DFT results

Formula	Case	Functional	Remark	Result
amorphous In-Ga-Zn oxide (In:Ga:Zn = 2:1:3)	O atom (bonded to 4 In; 3.74 Å from the defect) at interstitial H (charge +1; as a hydroxyl; nearest metals In at 2.5 Å, Zn at 2.6 Å, In at 2.6 Å, Zn at 2.7 Å and Zn at 2.8 Å)	LAK on r2SCAN geometries	such values missed their lab check; a learned potential made the glass	¹⁷O quadrupole coupling C_Q (eQV_zz/h) -1.28 MHz
amorphous In-Ga-Zn-O (In:Ga:Zn = 3:2:1)	O atom (neighbours Ga at 1.88 Å (which has 4 O), Ga at 1.90 Å (5 O), In at 2.41 Å (6 O), In at 2.43 Å (5 O); 2.47 Å from the defect) at interstitial H (charge -1; as H on metal; nearest metals In at 1.8 Å, Ga at 1.9 Å, Ga at 2.3 Å, In at 2.6 Å and Ga at 3.7 Å)	r2SCAN meta-GGA	such values missed their lab check; a learned potential made the glass; usually not the lowest form at this charge; includes a lasting rearrangement of the glass	¹⁷O quadrupole coupling C_Q (eQV_zz/h) 3.56 MHz; asymmetry parameter η of the electric field gradient tensor 0.25
amorphous Ga₂O₃	O atom (bonded to 3 Ga; 2.33 Å from the defect) at an O vacancy (charge +2; the missing O was bonded to 4 Ga; nearest metals Ga at 2.1 Å, Ga at 2.2 Å, Ga at 2.3 Å, Ga at 2.5 Å and Ga at 3.4 Å)	r2SCAN meta-GGA	such values missed their lab check; a learned potential made the glass	¹⁷O quadrupole coupling C_Q (eQV_zz/h) 7.61 MHz; asymmetry parameter η of the electric field gradient tensor 0.41
amorphous In-Ga oxide (In:Ga = 1:5)	O atom (bonded to 1 In and 3 Ga; 3.60 Å from the defect) at an O vacancy (charge +2; the missing O was bonded to 1 In and 2 Ga; nearest metals Ga at 2.2 Å, Ga at 2.4 Å, Ga at 2.8 Å, Ga at 2.8 Å and In at 2.9 Å)	LAK on r2SCAN geometries	such values missed their lab check; a learned potential made the glass	¹⁷O quadrupole coupling C_Q (eQV_zz/h) -1.65 MHz